Simulation summary

Rh(100) with adsorbed RhCl3
functional: rev-vdW-DF2
remark: a pose with a barely broken bond is lower; some starts fell apart, so it may be short-lived
change in zero-point vibrational energy (ZPVE) upon adsorption: 0.04 eV
net Bader charge of the adsorbate: -0.62 e
Δφ on adsorption at 1.16 nm² per adsorbate: 0.64 eV
top harmonic vibrational frequency of the adsorbed species: 348 1/cm

reaction Al(N(CH3)2)2(iPr-amd)* → Al(N(CH3)2)2* + iPr-amd* on Al/Cu-terminated η2-CuAl(001) (axes b < c < a), iPr-amd: N,N'-diisopropylacetamidinate
functional: r2SCAN+rVV10//rev-vdW-DF2
remark: this method puts whole depositions too far uphill
energy of reaction with all species adsorbed separately: -0.75 eV

3C-SiC (F-43m) with Mg on 6.25% of the C sites (3.0×10²¹ cm⁻³), periodic array of neutral dopants, at the undoped r2SCAN lattice, site symmetry 3m, no spin-orbit coupling
functional: r²SCAN
remark: not checked against measurements; another form is close in energy, and other methods may prefer it
band velocity relative to the undoped band's, corrected for the dopant array's band folding, valence band, at the level one hole per dopant would reach: 0.99
unfolded valence-band spectral weight retained at the filling level for one hole per dopant atom: 56 %
Mg site projection of the valence band at the Fermi level of one hole per dopant: 0.4 %
pre-doping valence-band weight on the substituted host atom at the energy reached by one hole per dopant: 4.5 %

CH3CH2OH(ads) → CH3CHOH(ads) + H(ads) on MeCp-covered Ir(111) (1.9 MeCp/nm²), cell cross-section 1.61 nm^2
functional: harmonic transition-state theory on optB88-vdW//rev-vdW-DF2
remark: the same calculation in rev-vdW-DF2 missed its lab check on clean surfaces' barriers
lg(k_fwd/s⁻¹) at 200 °C: 6.3
lg(k_fwd/s⁻¹) at 300 °C: 7.4
lg(k_fwd/s⁻¹) at 400 °C: 8.2
log10 of the reverse rate constant in s⁻¹ at 300 °C, per site at unit coverages: 6.3

α-cristobalite SiO2(101) with 4.9 single silanols per nm², band of the bend of OH bonded to Hf and Si (one mode per cell) at the reacting site before the step O-HfI3* + NH3 → O-HfI2(NH2)* + HI (earlier: HfI4 binds at O-H and loses I as HI), 1.6 nm² cell
functional: PBEsol
remark: such values missed their lab check in r2SCAN+rVV10
harmonic vibrational frequency: 1166 1/cm

clean (001)-oriented monoclinic HfO2 surface, C atom (bonded to O, and to O and Hf of the surface) of intact adsorbed CO, adsorbed at an areal density of 0.95/nm²
functional: r2SCAN ΔSCF on r2SCAN+rVV10 geometries
remark: not checked against measurements; the surface is metastable, as it has a lower form; a bond of the surface opens; less sure, as electrons probably drifted into a level that the hole pulls down
ΔBE(C 1s) vs. C bonded to O in CO(g): -3.17 eV
final-state effect on the C 1s core-electron binding energy shift from C bonded to O in gaseous CO: -4.19 eV

monoclinic gallia, defect pair of Mg replacing Ga and Fe replacing Ga, charge 0, spin 2, on the Ga site with 6 O at a mean 2.00 Å and the Ga site with 6 O at a mean 2.00 Å, about C1 symmetry, nucleus: O with 3 Ga at 1.86 to 2.07 Å and 1 Fe at 2.10 Å, 2.1 Å from the atom with the most spin
functional: r2SCAN on HSE06 geometries
remark: in a test radical the isotropic part was over 25% off the all-electron value
isotropic part of the ¹⁷O hyperfine tensor: -14.8 MHz
¹⁷O anisotropic HFCC A_aniso (A∥ = A_iso + 2A_aniso): -4.60 MHz

Rh in place of one Si atom in the top plane of the Si/Ti-terminated TiSi(210) surface, axes b < c < a
functional: rev-vdW-DF2
remark: this method missed its lab check on pure metals
substitution energy of Rh for Si relative to bulk Rh and bulk Si: 1.06 eV
segregation energy relative to the equivalent site 5.0 Å below the surface (negative if this site is favored): 0.10 eV

orthorhombic molybdenum hemicarbide (Mo2C) (Pbcn), N interstitial migration, parallel to [001], the direction of highest diffusivity, in 1 bar NH3 + 1 bar H2, treated as a dilute solid solution with no compound phases, at equilibrium N replaces one C and pushes it off its site
functional: r2SCAN+rVV10 + harmonic transition-state theory on rescaled r2SCAN geometries and vibrations
remark: not checked against measurements; the lowest interstitial has a host atom off its site, which may take a high barrier to reach; in the undisturbed crystal it would dissolve less, bind to vacancies more strongly and perhaps move faster; one saddle of the network is mostly a move of host atoms, with an assumed prefactor; reaching this path from the most stable site may cost more
log₁₀[Φ/(atoms m⁻¹ s⁻¹)] at 100 °C: -13.0
log₁₀[Φ/(atoms m⁻¹ s⁻¹)] at 400 °C: 3.3
log₁₀[Φ/(atoms m⁻¹ s⁻¹)] at 800 °C: 11.1

AlH3(N(CH3)3) adsorbed on Al-terminated Al3Ta(110) precovered with 17.2 Al per nm², cell cross-section 1.4 nm^2
functional: RPBE//rev-vdW-DF2
remark: the same calculation in rev-vdW-DF2 missed its lab check on clean surfaces
adsorption energy E_ads (negative = bound): -0.01 eV
ΔΔE_ads vs. clean surface (positive = weaker binding): 0.74 eV

(100) slab in vacuum with 8 cation layers cleaved from bulk rock-salt AlN (space group Fm-3m), 2×2 lateral supercell (A = 32 Å²), top and bottom surfaces each carrying 2 H2O
functional: one-shot HSE06 on r2SCAN+rVV10 orbitals and geometries
remark: not checked against measurements; it may have no barrier to the lower form; sensitive to the arrangement of H; only metastable
IE shift vs. bare film (from bulk Ev, avg. of both faces): -3.52 eV

a-In–Ga–Zn–O with cation ratio In:Ga:Zn = 3:2:1, Ga atom (bonded to 4 O; 3.36 Å from the defect) at an O vacancy holding one H (charge -1; as H on metal; the missing O was bonded to 2 In and 1 Ga; nearest metals Ga at 1.7 Å, In at 1.8 Å, In at 2.2 Å, Ga at 3.1 Å and Ga at 3.4 Å)
functional: r²SCAN
remark: not checked against measurements; a learned potential made the glass; it may ionize in a larger cell; metals trap two of the electrons, and in HSE06 such forms are almost never as stable as charge +1; without the cell's charged background, about 0.2 eV higher per unit of positive charge; with the core hole its sign may differ
initial-state Ga 1s core-level binding energy shift relative to the Ga average in the defect-free film: -0.30 eV
initial-state Ga 1s core-level binding energy shift relative to the same atom in the defect-free structure: -0.21 eV

surface reaction SiI3CH3_ads → CH3_ads + SiI3_ads on Mo5Si3(110), Si termination
functional: harmonic transition-state theory on rev-vdW-DF2
remark: this method missed its lab check on barriers; only an estimate, as no saddle converged
lg(k_fwd/s⁻¹) at 200 °C: 7.8
lg(k_fwd/s⁻¹) at 300 °C: 8.6
lg(k_fwd/s⁻¹) at 400 °C: 9.1
log10 of the reverse rate constant in s⁻¹ at 300 °C, per site at unit coverages: -0.8
log10 of the fraction of gas-phase collisions with the surface that lead to reaction at 300 °C: -1.8

monoclinic indium gallium zinc oxide (InGaZnO4) (P2/m), defect pair of a Zn-on-Ga antisite defect and W replacing In, Ga and Zn ordered in rows, charge +1, spin 1/2, on the In site with 6 O at a mean 2.19 Å, about C1 symmetry, nucleus: Ga with 5 O at 1.84 to 2.12 Å, 3.63 Å from the atom with the most spin
functional: r2SCAN on HSE06 geometries
remark: the isotropic part lacks core polarization; in a test radical the isotropic part was over 25% off the all-electron value
A_iso(⁶⁹Ga): 40.6 MHz
⁶⁹Ga anisotropic hyperfine parameter b (A∥ = a + 2b): 1.74 MHz

surface reaction Ni(CH2CHCH2)(CH2CHCH)_ads → Ni(CH2CHCH2)_ads + CH2CHCH_ads on NiAl(100), Al termination
functional: RPBE//rev-vdW-DF2
remark: this method puts whole depositions too far uphill
energy of reaction with all species adsorbed separately: -0.49 eV

(110) slab in vacuum with 9 cation layers cleaved from bulk rock-salt GaN (space group Fm-3m), bare surfaces
functional: HSE06 on r2SCAN+rVV10 geometries
remark: not checked against measurements; unsure, as the film's gap is nearly or fully closed in r2SCAN+rVV10; it may have no barrier to the lower form; only metastable
surface energy (mean of both faces): 2.08 J/m^2
energy relative to bulk wurtzite (P63mc): 1329.8 meV per cation

bare Ru(0001), etch step CHF3(g) → CHF2 (on 2 Ru) + F (on 1 Ru) (CHF3 breaking its C-F bond), 1.01 nm² cell
functional: rev-vdW-DF2//r2SCAN+rVV10
remark: not checked against measurements; a lower path may exist; its electronic state is in doubt
ΔE‡ relative to the adsorbed state: 1.60 eV
energy of the transition state relative to the isolated reactants: 1.46 eV
energy barrier for the back reaction: 2.00 eV
maximum energy climb along the reaction path, from any state to a later one: 1.60 eV

OH-terminated amorphous Al2O3 (7.2 OH nm⁻²), band of the O-H stretch of OH bonded to Al (the lower in wavenumber of 2 such; one mode per cell) at the reacting site before the step O-H* + HfCl4 → O-HfCl3* + HCl, supercell cross-section 1.1 nm²
functional: r2SCAN+rVV10
remark: not checked against measurements; one small patch, and a learned potential made the glass; other bonds also changed, which the equation doesn't show
IIR per cell (E ⊥ surface): 27 km/mol

protolytic elimination of CH4 from BCl2CH3 + HCl to form BCl3 in the gas phase
functional: transition-state theory with Eckart tunneling on CCSD(T)//ωB97X-D3(BJ)
remark: the same calculation in ωB97M-V missed its lab check on rates
log10 of the high-pressure-limit rate constant (cm³ molecule⁻¹ s⁻¹) at 100 °C: -32.8
log10 of the high-pressure-limit rate constant (cm³ molecule⁻¹ s⁻¹) at 200 °C: -28.7
log10 of the high-pressure-limit rate constant (cm³ molecule⁻¹ s⁻¹) at 300 °C: -26.0
log10 of the high-pressure-limit rate constant (cm³ molecule⁻¹ s⁻¹) at 400 °C: -24.1

an extra Ge atom in amorphous Ru46W28N26, relaxed from the largest voids, mean over sites
functional: r²SCAN
remark: not checked against measurements; a learned potential made the glass; an estimate, as the glass settled further at some sites
formation energy in the Ge-rich limit (bulk Ge reference): 0.14 eV

Ge(100)-(2×1):H with H–Ge–Ge–H dimers, Zr atom (in C9H17N2Zr; bonded to 2 N and 5 C, and to Ge of the surface) of the adsorbed product of the step Ge-H* + ZrCp(NMe2)3 → Ge-Zr(C5H5)(NMe2)2* + HNMe2, adsorbed at an areal density of 0.78/nm²
functional: r2SCAN+rVV10
remark: the product may have lower forms
minimum bond distance r_min(Zr–N): 2.01 angstrom
longest Zr-N bond distance: 2.04 angstrom
minimum bond distance r_min(Zr–C): 2.49 angstrom
longest Zr-C bond distance: 2.57 angstrom
Zr(adsorbate)-Ge(surface) bond distance: 2.86 angstrom
height z (z = 0 at the top heavy atom of the adsorbate-free surface): 2.9 angstrom

beta-Si3N4 (0001) (clean surface), surface N atom (bonded to 3 Si, and to Si of the adsorbate; 0.1 Å below the adsorbate-free surface's top heavy atom) beside intact adsorbed SiH(NMe2)3, adsorbed at an areal density of 0.67/nm²
functional: HSE06 ΔSCF on r2SCAN+rVV10 geometries
remark: its lab check passed, but had no case like this; the surface is metastable, as it has a lower form; at best metastable, as a reacted form is lower
N 1s core ionization energy (relative to the vacuum level of the surface with no adsorbate, calibrated using one experimental peak): 403.49 eV
ΔBE(N 1s) vs. the substrate peak: 0.83 eV

SrO-terminated tetragonal SrTiO3(001), initially clean, with 2.5 HCl nm⁻² adsorbed, 1.21 nm^2 surface supercell
functional: r2SCAN+rVV10
remark: from a provisional projection
arithmetic mean of the Cl-Sr ICOHP over added Cl atoms bonded to 2 Sr: -1.00 eV
mean ICOBI per Cl–Sr bond, added Cl with 2 Sr neighbors: 0.15

the reaction Al(N(CH3)2)2I* → Al(N(CH3)2)I* + N(CH3)2* on Al-terminated D023-ZrAl3(110)
functional: harmonic transition-state theory on optB88-vdW//rev-vdW-DF2
remark: the same calculation in rev-vdW-DF2 missed its lab check on barriers
lg(k_fwd/s⁻¹) at 200 °C: 6.5
lg(k_fwd/s⁻¹) at 300 °C: 7.7
lg(k_fwd/s⁻¹) at 400 °C: 8.5
log10 of the reverse rate constant in s⁻¹ at 300 °C, per site at unit coverages: 3.9
log10 of the fraction of gas-phase collisions with the surface that lead to reaction at 300 °C: 0.0

hydroxylated m-ZrO2(-111) at a bridging OH coverage of 4.5 nm⁻², Cl atom (in Cl4Ta; bonded to Ta) of the adsorbed product of the step O-H* + TaCl5 → O-TaCl4* + HCl, adsorbed at an areal density of 0.75/nm²
functional: PBEsol ΔSCF on r2SCAN+rVV10 geometries
remark: not checked against measurements; the product may have lower forms
Cl 2p3/2 core-electron binding-energy shift relative to molecular TaCl5 in the gas phase, Cl bound to Ta, mean over 5 atoms: -2.81 eV

reaction of HCl with the yttrium silicate model compound Y(OH)2(H2O)-OSi(OH)3 to break the Y–O bond under aqueous conditions, 1 M pre-complexed etchant, +3 explicit H2O, new metal-ligand bond forms first
functional: ωB97M-V/SMD//B3LYP-D4
remark: this method missed its lab check; includes the metal's uptake of water; the metal may hold too few waters; forms with a further bridge, which can be much lower, were left out
Gibbs free energy of the product complex relative to the separated reactants at 25 °C: -93.3 kJ/mol

aqueous conversion of [HfCl3(H2O)4]⁺ (pentagonal bipyramidal, singlet) to [HfCl3(H2O)5]⁺ (dodecahedral, singlet), balanced with H2O(l)
functional: LC-ωPBE-D3(BJ)/SMD//B3LYP-D4 with no outer waters
remark: not checked against measurements
standard Gibbs free energy change at 25 °C: 20.7 kJ/mol

Zn substituting for Cu at the Σ5 (310)[001] symmetric tilt grain boundary in θ-CuAl2, segregant areal density 2.2 nm^-2
functional: LAK + Landauer transport
remark: the same calculation in r2SCAN missed its lab check on pure metals' clean boundaries; may include another fault beside the boundary; the solute hardly binds there; the solute's site lies off the boundary plane; may not be converged
change in specific resistance relative to the clean grain boundary: 0.030 fΩ m²
resistance–area product (RA): 0.554 fΩ m²
R̄: 33.5 %
area-normalised Landauer conductance, G/A: 0.6047 ×10¹⁵ S/m²

the aqueous cleavage of the Si-O bond of Si(OH)3-OSiH3 (a cluster model of SiO2) by OH⁻, 6 further explicit waters, etchant at 1 mol/L, associative path
functional: ωB97M-V/SMD//B3LYP-D4
remark: this method missed its lab check
ΔGRC relative to isolated reactants (T = 25 °C): -19.9 kJ/mol
Gibbs free energy of the first transition state (Si-O bond formation and H transfer) relative to the separated reactants at 25 °C: 36.0 kJ/mol
free energy of the adduct intermediate relative to the isolated reactants at 25 °C: 0.7 kJ/mol
ΔG‡(TS2) with respect to the separated reactants for Si–O bond scission at 25 °C: 23.6 kJ/mol
Gibbs free energy of the product complex relative to the separated reactants at 25 °C: -18.1 kJ/mol

oxidative attack of H2O2 together with HCl on the Si–Si bond of the silicon model cluster SiH2F-SiH3 in water, 3 additional explicit water molecules, 1 M preassociated etchant, single-step oxidation
functional: DLPNO-CCSD(T)/CBS//B3LYP-D4 plus ωB97M-V/SMD solvation
remark: this method missed its lab check
ΔG‡ at 25 °C (maximum rise in G from the reactants or any prior minimum): 94.8 kJ/mol
log10 of the reaction rate per bond in 1/s from the Eyring equation at 25 °C with the preassociated etchant complex at 1 M: -3.8

[Ir(C5H7O2)(H2O)4]²⁺ in aqueous solution, octahedral, singlet, ligand bound by 2 carbonyl O; ligand, in any protonation state: acetylacetonate
functional: ωB97M-V/SMD//B3LYP-D4 with no outer waters
highest occupied MO energy: -9.182 eV
energy of the lowest unoccupied molecular orbital (which may be diffuse): 0.275 eV
solvation energy ΔE_solv in implicit solvent: -855.8 kJ/mol
total dipole moment (COM origin): 4.30 D

adsorbed W(CO)6 on Si(111):CH3 with every surface Si site bearing one CH3, intact molecule, surface coverage 0.87 nm^-2
functional: r2SCAN+rVV10
energy cost of deforming the surface to its adsorbed geometry: 0.00 eV
E(adsorbate in adsorbed geometry) − E(relaxed free adsorbate): 0.00 eV
interaction energy (E_int) of the distorted fragments, adsorbate and surface: -0.35 eV
non-local dispersion part of the adsorption energy: -0.27 eV